DFT results

compound & space group & case & method & result \\
\hline
HgMgS2 & - & (110) film, about 11 Å thick ({100} on the underlying cubic axes), with Be for the outermost Hg & PBEsol & electronic DOS in a window of about ±0.2 eV centered on the Fermi energy 0.048 states/eV per atom \\
Ni2SeTe & P4mm & - & LDA & electronic DOS in a window of about ±0.2 eV centered on the Fermi energy 0.840 states/eV per atom; mean carrier speed at the Fermi energy 3.875 10⁵ m/s; polycrystalline shear modulus in the Voigt-Reuss-Hill approximation 34.46 GPa; isotropic Young's modulus in the Voigt–Reuss–Hill (VRH) scheme 88.37 GPa; C$_{11}$ 121.4 GPa; C$_{12}$ 58.40 GPa \\
α-zirconium monosilicide & #62 & (100) surface, film thickness 6.9 Å & PBE & electronic DOS in a window of about ±0.2 eV centered on the Fermi energy 0.554 states/eV per atom \\
1T-titanium diselenide & - & 2D slab, 2 layers thick & LDA & electronic DOS in a window of about ±0.2 eV centered on the Fermi energy 0.295 states/eV per atom \\
Fe$_{2}$SiP & #26 & - & PBEsol & electronic DOS in a window of about ±0.2 eV centered on the Fermi energy 0.710 states/eV per atom \\
Ta2VC3 & Immm & (010) surface, 6.5 Å film & PBEsol & electronic DOS in a window of about ±0.2 eV centered on the Fermi energy 0.472 states/eV per atom \\
Mn$_{3}$Ge & #221 & (111) surface, film thickness 10.4 Å & PBEsol & electronic DOS in a window of about ±0.2 eV centered on the Fermi energy 1.282 states/eV per atom; degree of spin polarisation around E$_{F}$ 22.20 %; largest local magnetic moment (spin contribution) 1.966 μ_B \\
Tl & P63/mmc & - & PBEsol+SOC & electronic DOS in a window of about ±0.2 eV centered on the Fermi energy 0.423 states/eV per atom; mean carrier speed at the Fermi energy 10.33 10⁵ m/s \\
ε-TiH2 & I4/mmm & (101) surface, 5.1 Å film & PBE & electronic DOS in a window of about ±0.2 eV centered on the Fermi energy 0.699 states/eV per atom \\
MgZn2O3 & - & (010) film, about 15 Å thick ({110} on the underlying cubic axes), with Cu for the outermost Zn & PBE & electronic DOS in a window of about ±0.2 eV centered on the Fermi energy 0.194 states/eV per atom; degree of spin polarisation around E$_{F}$ -19.14 %; largest local magnetic moment (spin contribution) 0.503 μ_B \\
Cu$_{2}$Sb (dicopper antimonide) & - & (100) thin film, about 8 Å thick, with gold in place of the outermost copper & PBE & electronic DOS in a window of about ±0.2 eV centered on the Fermi energy 0.323 states/eV per atom \\
HfSeTe & #156 & 2D slab, 2 layers thick & optB88-vdW & electronic DOS in a window of about ±0.2 eV centered on the Fermi energy 0.163 states/eV per atom \\